First-principles data

1. NaTiO(AsO4) in Cc: GGA-PBEsol formation energy per atom -2.17 eV/atom
2. Cl$_{2}$Hg$_{3}$O$_{2}$ in I2$_{1}$3: r²SCAN formation energy per atom -0.50 eV/atom
3. Ca$_{2}$GeO$_{6}$Sn in Fm-3m: r²SCAN formation energy per atom -2.38 eV/atom
4. AgAuS in Pbcm: r2SCAN+rVV10 formation energy per atom -0.08 eV/atom
5. SnNb2O6 in C2/c: r²SCAN formation energy per atom -2.59 eV/atom
6. Hf$_{3}$Pd$_{4}$Bi$_{4}$ intermetallic in I-42m: r²SCAN formation energy per atom -0.51 eV/atom
7. B$_{3}$F$_{12}$K$_{2}$Na in P2$_{1}$3: r2SCAN+rVV10 formation energy per atom -3.21 eV/atom
8. Ba$_{2}$ClP$_{7}$ in P2$_{1}$/m: r2SCAN+rVV10 formation energy per atom -1.00 eV/atom
9. Ag2Sb4Te3 in P-3m1: r²SCAN formation energy per atom 0.01 eV/atom
10. BaIrSb in I41md: r²SCAN formation energy per atom -0.65 eV/atom
11. PdAg$_{4}$Zn$_{4}$In intermetallic in P4mm: r²SCAN formation energy per atom -0.13 eV/atom
12. AcPt$_{2}$ intermetallic in P6/mmm: r²SCAN formation energy per atom -1.12 eV/atom